Calculated properties

DFT-PBEsol gives ordered CdSe0.25S0.25Te0.5 (I-4, no. 82) a ΔH_f of -0.47 eV per atom.
MACE-MPA-0 (machine-learned potential) gives Ti6Ni7Al16 (Fm-3m, no. 225) a ΔH_f of -0.56 eV per atom.
MS0 predicts that Pd2Au4In5Sn3 (P1) (remark: doubtful: it includes the strain energy of another functional's geometry) has a ΔH_f of -0.34 eV per atom.
DFT (LDA) predicts that a 2D sheet of GeBiGaTe4 (R3m, no. 160) (1-layer) (remark: doubtful: it includes the strain energy of another functional's geometry) has a ΔH_f of -0.10 eV per atom.
DFT (LDA) predicts that Rb2Li2ThO4 (C2/m, no. 12) (remark: doubtful: it includes the strain energy of another functional's geometry) has a ΔH_f of -2.60 eV per atom.
vdW-DF2 gives TiV3Mo4Pd4 (I4mm, no. 107) (remark: doubtful: it includes the strain energy of another functional's geometry) a ΔH_f of -0.13 eV per atom.
rev-vdW-DF2 predicts that a 2D sheet of Ta5Se2 (I4/mmm, no. 139) (1-layer) has a ΔH_f of -0.33 eV per atom.
LAK gives Sr2SbBr (R-3m, no. 166) (remark: doubtful: it includes the strain energy of another functional's geometry) a ΔH_f of -1.66 eV per atom.
hybrid DFT (HSE06) gives Cd5HgSe6 (P31m, no. 157) a ΔH_f of -0.68 eV per atom.
hybrid DFT (HSE06) predicts that CaZn2GaSi (I-4m2, no. 119) (remark: doubtful: it includes the strain energy of another functional's geometry) has a ΔH_f of -0.24 eV per atom.
r2SCAN+SOC predicts that Ti3MoC3N (R3m, no. 160) (remark: doubtful: it includes the strain energy of another functional's geometry) has a ΔH_f of -1.05 eV per atom.
DFT (r2SCAN) gives RuAgO4 (P-1) a ΔH_f of -0.61 eV per atom.
r2SCAN+D3(BJ) gives Ta2SnO6 (C2/c) a ΔH_f of -2.76 eV per atom.
DFT-PBEsol predicts that La2NTe (P4/nmm, no. 129) has a ΔH_f of -1.55 eV per atom.
DFT (r2SCAN) gives IrPdCuGa (F-43m) a ΔH_f of -0.33 eV per atom.
DFT-PBEsol predicts that Y5PdIn4 (P4/mmm, no. 123) has a ΔH_f of -0.62 eV per atom.